Calculated properties

When C on O's site next to F on O's site in alpha-quartz SiO2 [P3221] (net spin 1 μB at charge 0 and 0 μB at charge -1) is calculated with HISS (remark: such values missed their lab check), the emission width at 0 K (electron capture at charge 0) is 0.70 eV and the emission width at 0 K (hole capture at charge -1) is 0.71 eV.

We ran HISS on interstitial Ni in α-Al2O3 [R-3c] (net spin 2 μB at charge +2 and 1 μB at charge +1) (remark: such values missed their lab check) and found that its emission width at 0 K (electron capture at charge +2) is 0.82 eV and its emission width at 0 K (hole capture at charge +1) is 0.83 eV.

We ran DD-r2SCAN on silicon on the yttrium site in cubic Y2O3 (Y sublattice position coordinated by 6 O atoms, mean separation 2.28 Å, total spin magnetization 0 μB (charge state -1), 1 μB (charge state -2), metastable state of the -2 defect) (remark: it has rearranged away from the named sites; the host also self-traps holes; such values missed their lab check) and found that its emission width at 0 K (hole capture at charge -2) is 0.56 eV.

We ran DD-r2SCAN on germanium on the cadmium site in zinc-blende CdTe (total spin moment of 1 μB in the +1 charge state and 0 μB in the 0 charge state) (remark: such values missed their lab check) and found that its emission width at 0 K (electron capture at charge +1) is 0.15 eV and its emission width at 0 K (hole capture at charge 0) is 0.14 eV.

When a tin–manganese defect pair (Sn(Ga)–Mn(Ga)) in wurtzite GaN [P63mc] (total spin moment of 4 μB in the +1 charge state and 5 μB in the 0 charge state) is calculated with r²SCAN (remark: such values missed their lab check), the emission width at 0 K (electron capture at charge +1) is 0.45 eV.

When a carbon–boron defect pair (C(N)–B(Si)) in β-Si3N4 (on N bonded to 3 Si at 1.73 Å on average, magnetization 0 μB per cell at charge +2 and 1 μB per cell at charge +1) is calculated with HISS (remark: such values missed their lab check), the emission width at 0 K (electron capture at charge +2) is 0.61 eV.

When an aluminum–aluminum defect pair (Al(Si)–Al(Si)) in 4H-SiC [P63mc] (hh configuration (hexagonal Si site + hexagonal Si site), total magnetic moment 1 μB for q = -1 and 0 μB for q = -2) is calculated with HSE (remark: the pair isn't bound at some charges; such values missed their lab check), the emission width at 0 K (electron capture at charge -1) is 0.41 eV and the emission width at 0 K (hole capture at charge -2) is 0.32 eV.

When a hydrogen–tungsten defect pair (H(i)–W(Hf)) in m-HfO2 (total spin moment of 0 μB in the +3 charge state and 1 μB in the +2 charge state) is calculated with r²SCAN (remark: the pair isn't bound at some charges; such values missed their lab check), the emission width at 0 K (electron capture at charge +3) is 0.53 eV.

We ran HSE on a vacancy–carbon defect pair (V(O)–C(O)) in monoclinic Ga2O3 (O sites: CN = 4 to Ga, d_avg = 2.01 Å, and CN = 3 to Ga, d_avg = 1.87 Å, M = 0 μB (q = +2), 1 μB (q = +1), metastable at q = +1) (remark: one charge is never the lowest (negative U); one vibration describes it poorly; the host also self-traps holes; such values missed their lab check) and found that its emission width at 0 K (hole capture at charge +1) is 0.46 eV.

When a vacancy–germanium defect pair (V(N)–Ge(Al)) in 2H-AlN (total spin moment of 0 μB in the +2 charge state and 1 μB in the +1 charge state) is calculated with r²SCAN (remark: such values missed their lab check), the emission width at 0 K (electron capture at charge +2) is 0.50 eV and the emission width at 0 K (hole capture at charge +1) is 0.48 eV.

When selenium on the oxygen site in monoclinic ZrO2 (O sublattice position coordinated by 4 Zr atoms, mean separation 2.21 Å, total spin magnetization 0 μB (charge state +4), 1 μB (charge state +3), metastable state of the +3 defect) is calculated with HISS (remark: it has rearranged away from the named sites; one charge is never the lowest (negative U); the host also self-traps holes; such values missed their lab check), the emission width at 0 K (hole capture at charge +3) is 0.63 eV.